Simulation summary

Q: What does r2SCAN+rVV10 give for a slab model of the orthorhombic Pca21 HfO2 (001) surface (free-standing, 8 cation layers) (polar axis c, with 1 × (OH⁻ added on the positive face and H⁺ added on the negative face) per 26 Å² cell) (remark: not checked against measurements)?
A: The mean bond length in cation plane 7 from the P+ surface is 2.131 Å and the mean bond length in cation plane 8 from the P+ surface is 2.095 Å.

Task: estimate the r2SCAN+rVV10 result for a slab model of the monoclinic Hf0.5Zr0.5O2 (110) surface (P21/c, free-standing, 8 cation layers) (Hf and Zr in alternate planes, at +1.5% biaxial strain, bare) (remark: not checked against measurements).
Answer: average bond length in cation layer 7 from the surface with the higher vacuum level 2.137 Å and average bond length in cation layer 8 from the surface with the higher vacuum level 2.081 Å